Simulation summary

Y$_\text{Hf}$-F$_\text{O}$ in HfO$_{2}$ (Pca2$_{1}$) (charge -1, spin 1/2, on the O site with 3 Hf at a mean 2.10 Å, about C1 symmetry, nucleus: Hf with 7 O at 2.04 to 2.27 Å, 5.75 Å from the atom with the most spin) was studied in DD-PBE0 on HSE06 geometries (remark: this charge is never the stable one; the electron may be partly the host's own), where its spin-up minus spin-down electron count in the atom's Voronoi cell equals 0.004 electrons.
Within r2SCAN, Sn$_\text{Ga}$-Ca$_\text{Ga}$ in beta-Ga$_{2}$O$_{3}$ (C2/m) (0 charge state, on the gallium site with 6 oxygen neighbors between 1.94 and 2.07 Å) is found to have a Bader effective charge of an individual O atom at a distance of 3.3 Å from the defect center of -1.30 e, an average partial charge from Bader analysis of 3 oxygen atoms 3.4 Å away from the defect center of -1.32 e and an average partial charge from Bader analysis of 2 gallium atoms 4.1 Å away from the defect center of 2.00 e.
Within r²SCAN ΔSCF on r²SCAN+rVV10 geometries, a surface O atom (bonded to Ga, and to Si of the adsorbate; 0.4 Å below the adsorbate-free surface's top heavy atom; one of 2 alike) beside the adsorbed product of the step O-H* + O-SiCl3* → (O)2SiCl2* + HCl (earlier: SiCl4 binds at O-H and loses Cl as HCl) on amorphous InGaZnO4 with 6.9 OH per nm² (coverage 0.86 per nm²) (remark: its lab check passed, but had no case like this; one small patch, and a learned potential made the glass; the surface is metastable, as it has a lower form; the product may have lower forms) is found to have an E$_{B}$(O 1s) (adsorbate-free surface E$_{vac}$ = 0, calibrated to one experimental line) of 536.04 eV, an O 1s core-level shift with respect to the substrate line of 1.50 eV, an O 1s BE shift from the substrate line (initial-state part only) of 0.38 eV and a relaxation contribution to the O 1s chemical shift with respect to the substrate peak of 1.12 eV.
Within LDA, wurtzite GaN co-doped with Be (4.17% of cation sites) and Si (4.17% of cation sites) (zero pressure, one Ga$_{44}$Be$_{2}$Si$_{2}$N$_{48}$ SQS, single-domain state) (remark: not checked against measurements) is found to have a piezoelectric coefficient e$_{33}$ of 0.78 C m⁻², a piezoelectric coefficient e$_{31}$ of -0.45 C m⁻², a piezoelectric coefficient e$_{15}$ of -0.30 C m⁻² and an effective piezoelectric stress coefficient e$_{31}$,f of a clamped film of -0.64 C m⁻².
One impact of a neutral 25 eV Ar atom on β-Si3N4(0001) with 6.0 NH2 and 6.0 NH per nm², after adding 2.7 HCl per nm² (incident along the normal, on a line that passes 1.67 Å from Cl 1.9 Å above the top and 1.51 Å from H 0.5 Å above the top, slab at 0 K, depths below the host's highest atom, negative above it) was studied in r²SCAN molecular dynamics (remark: one trajectory, not a mean), where its instantaneous projectile kinetic energy (t = 201.1 fs) equals 5.75 eV.
Zn$_\text{In}$-Ge$_\text{In}$ in c-In$_{2}$O$_{3}$ (charge +1, spin 1/2, on the In site with 6 O at a mean 2.18 Å and the In site with 6 O at a mean 2.19 Å, about C1 symmetry, nucleus: In with 6 O at 2.14 to 2.26 Å, 4.71 Å from the atom with the most spin) was studied in DD-PBE0 on HSE06 geometries (remark: a lower, rearranged state exists), where its e²Qq/h of ¹¹⁵In equals 94.0 MHz and its spin-up minus spin-down electron count in the atom's Voronoi cell equals -0.001 electrons.
Within DD-RSH-CAM, Al on Bi's site in BiSbTe3 (P2/m) (an ordered alloy) (remark: a further charge may be stable; this method missed its lab check) is found to have a sole stable charge state of 0.00 e.
polar orthorhombic (Pca21) ZrO$_{2}$ with N on 3.12% of the anion sites and compensating vacancies on 1.56% of the O sites (biaxially strained (0%) (111) film, Zr$_{32}$O$_{61}$N$_{2}$ cell, single-domain reversal with O anions crossing the cation planes, through the Pbcm structure) was studied in r²SCAN+rVV10 (remark: not checked against measurements), where its ferroelectric switching barrier equals 147.4 meV per formula unit, its energy difference between the reversed and initial states at fixed dopant positions equals 18.8 meV per formula unit, its spontaneous polarisation along c, taken as half the switched charge equals 66.5 μC cm⁻² and its spontaneous polarization in the film thickness direction equals 38.8 μC cm⁻².
Within r2SCAN, a Ga atom (bonded to 5 O; 3.34 Å from the defect) at an O vacancy (charge 0; the missing O was bonded to 1 In and 2 Ga; nearest metals Ga at 1.8 Å, In at 1.8 Å, Ga at 2.6 Å, Ga at 3.3 Å and Ga at 3.3 Å) in In-Ga-Zn oxide (amorphous, 1:4:1 metal atomic ratio) (remark: not checked against measurements; a learned potential made the glass; with the core hole its sign may differ) is found to have an initial-state contribution to the Ga 1s binding energy shift from the average over Ga atoms in the defect-free film of -0.45 eV and a defect-induced initial-state shift in the Ga 1s binding energy of the same atom of 0.03 eV.
Within rev-vdW-DF2, Al(C2H5)2(acac) adsorbed on Al/Cu-terminated θ-CuAl2(101) (acac: acetylacetonate) is found to have a ΔZPE of adsorption of -0.01 eV, a q$_{ads}$ (Bader) of -1.39 e, a ΔΦ$_{ads}$ at an area of 1.88 nm² per adsorbate of -0.21 eV and a wavenumber of the stiffest harmonic adsorbate mode of 3052 cm^-1.
A C atom (bonded to 2 H, C and S) of intact adsorbed BuSH on bare Ge(100) p(2×2) surface with tilted dimers (θ = 0.78 nm⁻²) was studied in r²SCAN ΔSCF on r²SCAN+rVV10 geometries (remark: its lab check passed, but had no case like this; less sure, as electrons probably drifted into a level that the hole pulls down), where its E$_{B}$(C 1s) (adsorbate-free surface E$_{vac}$ = 0, calibrated to one experimental line) equals 290.37 eV.
Within ωB97X-D3(BJ), the gas-phase ligand exchange RuH3(O)F + SiH4 → RuH4(O) + SiH3F (remark: a species has a lower, rearranged form) is found to have a S(TS) − S(separated reactants) at 298 K and 1 bar on the singlet spin surface of -145.7 J/(mol K) and a ΔE$_{ZPE}$ (singlet TS minus separated reactants) of 8.2 kJ mol⁻¹.
The reaction Sc* + 3 F* + 2 PEt3(g) → Sc vacancy + ScF3(PEt3)2(g) at a top Sc atom (originally bonded to 5 F) on ScF$_{3}$(100) slab at its fivefold-coordinated site (surface unit cell of 1.62 nm²) was studied in RPBE//r²SCAN+rVV10 (remark: not checked against measurements; includes a rearrangement of the surface; the vacancy's form may be peculiar to r2SCAN+rVV10), where its overall reaction energy, normalised to the number of atoms removed equals 3.08 eV.
Within HSE06, K$_\text{Nb}$ in B-Nb$_{2}$O$_{5}$ (C2/c) (remark: the host's gap is unsure) is found to have a trap level E$_{t}$ − E$_{v}$ (4+/3+) of 1.47 eV, a trap depth E$_{c}$ − E$_{t}$ (4+/3+) of 2.61 eV, a trap level E$_{t}$ − E$_{v}$ (3+/0) of 1.52 eV, a trap depth E$_{c}$ − E$_{t}$ (3+/0) of 2.56 eV, a trap level E$_{t}$ − E$_{v}$ (0/-) of 1.66 eV and a trap depth E$_{c}$ − E$_{t}$ (0/-) of 2.42 eV.
the gas-phase protolysis Ru(CH3)Cp(CO)2 + HBr → RuCpBr(CO)2 + CH4 was studied in transition-state theory with Eckart tunneling on PW6B95-D3(BJ)//ωB97X-D3(BJ) (remark: the same calculation in ωB97M-V missed its lab check on rates), where its log10 of the bimolecular rate constant in cm³/(molecule·s) at 100 °C (high-pressure limit) equals -22.9, its log10 of the bimolecular rate constant in cm³/(molecule·s) at 200 °C (high-pressure limit) equals -20.9, its log10 of the bimolecular rate constant in cm³/(molecule·s) at 300 °C (high-pressure limit) equals -19.6 and its log10 of the bimolecular rate constant in cm³/(molecule·s) at 400 °C (high-pressure limit) equals -18.6.
Within DD-PBE0 on HSE06 geometries, C$_\text{O}$-C$_\text{O}$ in ordered Hf$_{0.5}$Zr$_{0.5}$O$_{2}$ (Pc) (polar orthorhombic phase, Hf and Zr in alternate (001) planes, charge +1, spin 1/2, on the O site with 2 Hf and 2 Zr at a mean 2.19 Å and the O site with 2 Hf and 2 Zr at a mean 2.19 Å, about C1 symmetry, nucleus: C with 1 C at 1.30 Å, 2 Zr at 2.27 to 2.32 Å and 2 Hf at 2.52 to 2.89 Å, part of the defect, 1.3 Å from the atom with the most spin) (remark: this charge is never the stable one) is found to have a ¹³C isotropic hyperfine parameter a$_{iso}$ of -10.4 MHz, a dipolar ¹³C hyperfine coupling constant T (A∥ = a$_{iso}$ + 2T) of 21.0 MHz and a spin-up minus spin-down electron count in the atom's Voronoi cell of 0.231 electrons.